| Formula | Space group | System | Theory | Volume [A^3/atom] |
|---|---|---|---|---|
| CsRbK2Pt2Te4 | No. 5 | -0.5% biaxial strain in the (010) plane | DFT (r2SCAN) | 34.9 |